## LaMnOTe₂ (space group C2/m, no. 12), at 300 K
r2SCAN results
median vg of heat-carrying phonons along the κ_max direction: 1.6 km s⁻¹
median τph (heat carriers, highest-κ direction): 8.8 ps